Calculated properties

When wurtzite ZnO doped with 8.33% Be on the cation sites ((0001) growth plane, 0% biaxial strain, one quasi-random Zn44Be4O48 simulation cell, free of domain walls) is calculated with r2SCAN (remark: not checked against measurements), the piezoelectric coefficient e33 is 1.22 C/m2, the piezoelectric coefficient e31 is -0.62 C/m2, the piezoelectric coefficient e15 is -0.48 C/m2 and the effective piezoelectric stress coefficient e31,f of a clamped film is -1.21 C/m2. When polar orthorhombic (Pca21) Hf0.5Zr0.5O2 with Ga on 9.38% of the cation sites and V on 9.38% of the cation sites (zero external stress, one Hf13Zr13Ga3V3O64 SQS supercell, one domain, index 1 for the long axis and 3 for the polar axis, pointing along P relative to fluorite) is calculated with PBEsol (remark: not checked against measurements), the piezoelectric coefficient e33 is -1.28 C/m2, the piezoelectric coefficient e31 is -2.82 C/m2, the piezoelectric coefficient e32 is -1.82 C/m2, the piezoelectric coefficient e15 is -0.59 C/m2 and the piezoelectric coefficient e24 is 0.67 C/m2. When Pca2₁ HfO2 with 3.12% Sr on cation sites, compensated by vacancies on 1.56% of O sites ((001)-oriented film, ε = -2% (biaxial), one Hf31SrO63 special quasirandom structure, monodomain, x1 along the long cell axis, x3 along P referenced to fluorite) is calculated with LDA (remark: not checked against measurements), the piezoelectric coefficient e33 is -1.01 C/m2, the piezoelectric coefficient e31 is -0.67 C/m2, the piezoelectric coefficient e32 is -1.55 C/m2, the piezoelectric coefficient e15 is 0.01 C/m2 and the piezoelectric coefficient e24 is 0.75 C/m2. We ran LDA on wurtzite-type AlN with calcium substituted on 8.33% and silicon on 8.33% of the cation sites ((0001) growth plane, +3% biaxial strain, one quasi-random Al40Ca4Si4N48 simulation cell, free of domain walls) (remark: not checked against measurements) and found that its piezoelectric coefficient e33 is 2.31 C/m2, its piezoelectric coefficient e31 is -0.47 C/m2, its piezoelectric coefficient e15 is -0.20 C/m2 and its effective piezoelectric stress coefficient e31,f of a clamped film is -1.54 C/m2. We ran r2SCAN+rVV10 on Pca2₁ HfO2 with 6.25% La on cation sites, compensated by vacancies on 1.56% of O sites ((001)-oriented film, ε = +1% (biaxial), one Hf30La2O63 special quasirandom structure, monodomain, x1 along the long cell axis, x3 along P referenced to fluorite) (remark: not checked against measurements) and found that its piezoelectric coefficient e33 is -1.74 C/m2, its piezoelectric coefficient e31 is -2.20 C/m2, its piezoelectric coefficient e32 is -1.65 C/m2, its piezoelectric coefficient e15 is -0.48 C/m2 and its piezoelectric coefficient e24 is 0.48 C/m2. When polar orthorhombic (Pca21) ZrO2 with La on 3.12% of the cation sites and Ta on 3.12% of the cation sites (zero external stress, one Zr30LaTaO64 SQS supercell, one domain, index 1 for the long axis and 3 for the polar axis, pointing along P relative to fluorite) is calculated with HSE06 (remark: not checked against measurements), the piezoelectric coefficient e33 is -1.54 C/m2, the piezoelectric coefficient e31 is -2.33 C/m2, the piezoelectric coefficient e32 is -1.80 C/m2, the piezoelectric coefficient e15 is -0.35 C/m2 and the piezoelectric coefficient e24 is 0.67 C/m2. We ran LDA on Pca2₁ Hf0.5Zr0.5O2 with 3.12% Zn on cation sites, compensated by vacancies on 1.56% of O sites ((111)-oriented film, ε = -2% (biaxial), one Zr16Hf15ZnO63 special quasirandom structure, monodomain, x1 along the long cell axis, x3 along P referenced to fluorite) (remark: not checked against measurements) and found that its piezoelectric coefficient e33 is -2.15 C/m2, its piezoelectric coefficient e31 is -1.01 C/m2, its piezoelectric coefficient e32 is -1.77 C/m2, its piezoelectric coefficient e15 is -0.13 C/m2 and its piezoelectric coefficient e24 is 0.72 C/m2. When polar Pca2₁ ZrO2 with cation-site La and anion-site Cl fractions of 3.12% and 1.56% respectively (zero external stress, one Zr31LaO63Cl SQS supercell, one domain, index 1 for the long axis and 3 for the polar axis, pointing along P relative to fluorite) is calculated with r2SCAN (remark: not checked against measurements), the piezoelectric coefficient e33 is -1.49 C/m2, the piezoelectric coefficient e31 is -2.14 C/m2, the piezoelectric coefficient e32 is -1.92 C/m2, the piezoelectric coefficient e15 is -0.36 C/m2 and the piezoelectric coefficient e24 is 0.66 C/m2. We ran HSE06 on Pca2₁ Hf0.5Zr0.5O2 with 9.38% Zn on cation sites, compensated by vacancies on 4.69% of O sites (zero external stress, one Zr15Hf14Zn3O61 SQS supercell, one domain, index 1 for the long axis and 3 for the polar axis, pointing along P relative to fluorite) (remark: not checked against measurements; linear only in small strains) and found that its piezoelectric coefficient e33 is -0.72 C/m2, its piezoelectric coefficient e31 is -0.41 C/m2, its piezoelectric coefficient e32 is -1.06 C/m2, its piezoelectric coefficient e15 is 0.12 C/m2 and its piezoelectric coefficient e24 is 0.64 C/m2. When polar orthorhombic (Pca21) ZrO2 with La on 6.25% of the cation sites and Nb on 6.25% of the cation sites ((001)-oriented film, ε = +2% (biaxial), one Zr28La2Nb2O64 special quasirandom structure, monodomain, x1 along the long cell axis, x3 along P referenced to fluorite) is calculated with LDA (remark: not checked against measurements), the piezoelectric coefficient e33 is -2.57 C/m2, the piezoelectric coefficient e31 is -2.68 C/m2, the piezoelectric coefficient e32 is -2.07 C/m2, the piezoelectric coefficient e15 is -0.49 C/m2 and the piezoelectric coefficient e24 is 0.67 C/m2. When Pca2₁ ZrO2 with an uncompensated oxygen-vacancy concentration of 3.12% of the O sublattice (-2% biaxially strained single-domain (111) film, Zr32O62 cell, axes 1 and 3 along the long axis and the fluorite-referenced polarization, respectively) is calculated with PBEsol (remark: not checked against measurements), the piezoelectric coefficient e33 is -2.54 C/m2, the piezoelectric coefficient e31 is -1.10 C/m2, the piezoelectric coefficient e32 is -1.90 C/m2, the piezoelectric coefficient e15 is -0.14 C/m2 and the piezoelectric coefficient e24 is 0.79 C/m2. When wurtzite AlN doped with 33.3% La on the cation sites ((0001) growth plane, +2% biaxial strain, one quasi-random Al32La16N48 simulation cell, free of domain walls) is calculated with LDA (remark: not checked against measurements), the piezoelectric coefficient e33 is 1.56 C/m2, the piezoelectric coefficient e31 is -0.80 C/m2, the piezoelectric coefficient e15 is -0.71 C/m2 and the effective piezoelectric stress coefficient e31,f of a clamped film is -1.51 C/m2. We ran PBEsol on wurtzite-type GaN with lithium substituted on 12.5% and tantalum on 12.5% of the cation sites (no applied stress, one SQS realization with cell contents Ga36Li6Ta6N48, uniformly poled (one domain)) (remark: not checked against measurements; the gap is narrow, which makes responses unsure; functionals disagree widely) and found that its piezoelectric coefficient e33 is -0.29 C/m2. We ran PBEsol on polar orthorhombic (Pca21) Hf0.5Zr0.5O2 with Si on 6.25% of the cation sites ((111)-oriented film, ε = -1% (biaxial), one Hf15Zr15Si2O64 special quasirandom structure, monodomain, x1 along the long cell axis, x3 along P referenced to fluorite) (remark: not checked against measurements) and found that its piezoelectric coefficient e33 is -2.03 C/m2, its piezoelectric coefficient e31 is -2.15 C/m2, its piezoelectric coefficient e32 is -1.80 C/m2, its piezoelectric coefficient e15 is -0.44 C/m2 and its piezoelectric coefficient e24 is 0.95 C/m2. We ran r2SCAN on polar orthorhombic (Pca21) HfO2 with Zr on 75% of the cation sites, with the dopants filling adjacent cation planes in turn, normal to the polar phase's b axis (stress-free, Zr24Hf8O64 cell, single domain, axis 1 the long one and 3 along the polarization as counted from fluorite) (remark: not checked against measurements) and found that its piezoelectric coefficient e33 is -1.44 C/m2, its piezoelectric coefficient e31 is -1.91 C/m2, its piezoelectric coefficient e32 is -1.78 C/m2, its piezoelectric coefficient e15 is -0.30 C/m2 and its piezoelectric coefficient e24 is 0.71 C/m2. We ran HSE06 on wurtzite-type ZnO with lithium substituted on 25% and indium on 25% of the cation sites (no applied stress, one SQS realization with cell contents Zn24Li12In12O48, uniformly poled (one domain)) (remark: not checked against measurements) and found that its piezoelectric coefficient e33 is 1.83 C/m2, its piezoelectric coefficient e31 is -0.53 C/m2, its piezoelectric coefficient e15 is -0.51 C/m2 and its effective piezoelectric stress coefficient e31,f of a clamped film is -1.73 C/m2. We ran LDA on wurtzite ZnO doped with 25% Be on the cation sites ((0001) growth plane, -3% biaxial strain, one quasi-random Zn36Be12O48 simulation cell, free of domain walls) (remark: not checked against measurements; functionals disagree widely) and found that its piezoelectric coefficient e33 is 0.68 C/m2. When polar orthorhombic (Pca21) Hf0.5Zr0.5O2 with Lu on 12.5% of the cation sites and compensating vacancies on 3.12% of the O sites (stress-free, one quasi-random Hf14Zr14Lu4O62 cell, single domain, axis 1 the long one and 3 along the polarization as counted from fluorite) is calculated with LDA (remark: not checked against measurements; functionals disagree widely), the piezoelectric coefficient e33 is -0.71 C/m2. When wurtzite AlN with Li on 8.33% of the cation sites and P on 8.33% of the cation sites (stress-free, one quasi-random Al40Li4P4N48 cell, single domain) is calculated with r2SCAN+rVV10 (remark: not checked against measurements), the piezoelectric coefficient e33 is 1.28 C/m2, the piezoelectric coefficient e31 is -0.55 C/m2, the piezoelectric coefficient e15 is -0.27 C/m2 and the effective piezoelectric stress coefficient e31,f of a clamped film is -0.98 C/m2. When wurtzite ZnO with Li on 25% of the cation sites and Sc on 25% of the cation sites (stress-free, one quasi-random Zn24Li12Sc12O48 cell, single domain) is calculated with r2SCAN+rVV10 (remark: not checked against measurements), the piezoelectric coefficient e33 is 3.37 C/m2, the piezoelectric coefficient e31 is -0.63 C/m2, the piezoelectric coefficient e15 is -0.22 C/m2 and the effective piezoelectric stress coefficient e31,f of a clamped film is -4.65 C/m2. We ran LDA on ZrO2 in the polar orthorhombic Pca2_1 phase ((001) film, +1% biaxial strain, single domain, axis 1 = long axis, axis 3 ∥ P (fluorite reference)) (remark: not checked against measurements) and found that its piezoelectric coefficient e33 is -2.06 C/m2, its piezoelectric coefficient e31 is -1.64 C/m2, its piezoelectric coefficient e32 is -1.78 C/m2, its piezoelectric coefficient e15 is -0.30 C/m2 and its piezoelectric coefficient e24 is 0.70 C/m2. We ran LDA on GaN in the B4 (wurtzite) structure ((0001) film strained biaxially by -3%, no domain walls) (remark: not checked against measurements) and found that its piezoelectric coefficient e33 is 0.53 C/m2, its piezoelectric coefficient e31 is -0.75 C/m2, its piezoelectric coefficient e15 is -0.48 C/m2 and its effective piezoelectric stress coefficient e31,f of a clamped film is -0.88 C/m2. We ran LDA on hexagonal wurtzite Al0.67Sc0.33N with a cation-site Be fraction of 2.08% and an anion-site O fraction of 2.08% (no applied stress, one SQS realization with cell contents Al31Sc16BeN47O, uniformly poled (one domain)) (remark: not checked against measurements) and found that its piezoelectric coefficient e33 is 2.95 C/m2, its piezoelectric coefficient e31 is -0.73 C/m2, its piezoelectric coefficient e15 is -0.23 C/m2 and its effective piezoelectric stress coefficient e31,f of a clamped film is -2.92 C/m2. We ran r2SCAN+rVV10 on polar orthorhombic (Pca21) ZrO2 with Sc on 6.25% of the cation sites and V on 6.25% of the cation sites (stress-free, one quasi-random Zr28Sc2V2O64 cell, single domain, axis 1 the long one and 3 along the polarization as counted from fluorite) (remark: not checked against measurements) and found that its piezoelectric coefficient e33 is -2.24 C/m2, its piezoelectric coefficient e31 is -2.55 C/m2, its piezoelectric coefficient e32 is -2.60 C/m2, its piezoelectric coefficient e15 is -0.47 C/m2 and its piezoelectric coefficient e24 is 0.72 C/m2.